Computed values

GaAl$_3$Se$_2$S$_2$ (No. 8); rev-vdW-DF2; formation energy per atom -0.8 eV atom⁻¹
Ti$_3$Ge (No. 63); PBEsol; formation energy per atom -0.5 eV atom⁻¹